* germanium telluride (GeTe) (R3m), polar rhombohedral structure, in compression along [10-10], other stresses relaxed: RPBE (remark: not checked against measurements; the functionals may not fail in the same way; in r2SCAN an instability sets in before the peak) ideal compressive strength (first peak of the true stress) 3.69 GPa, engineering compressive strain at the peak stress 8 %